Q: What does r²SCAN give for V₃N [P6₃22, hexagonal]?
A: The volume is 11.4 Å³/atom.

Task: estimate the r²SCAN result for Li₂SrS₂ [P-3m1, trigonal] (at the lattice parameters of Li₂SrSe₂).
Answer: mean distance to the nearest neighbour 2.681 Å and mean distance from the S site to its 4 nearest neighbours 2.631 Å